Calculated properties

V6PtAu [Pm-3], no spin; r²SCAN; shear elastic modulus 99 GPa; elastic modulus 259 GPa
Ni3SiH [P4/mbm]; r²SCAN; shear elastic modulus 74 GPa; elastic modulus 200 GPa